Calculations on Ag2HgGeSe4 (space group I-42m) with DFT-PBEsol (remark: without LO-TO splitting) yield an ω_max(Γ) of 259 cm⁻¹.
With DFT-PBEsol, we obtain for thenardite-type Cd2SiO4 (remark: without LO-TO splitting) an ω_max(Γ) of 911 cm⁻¹.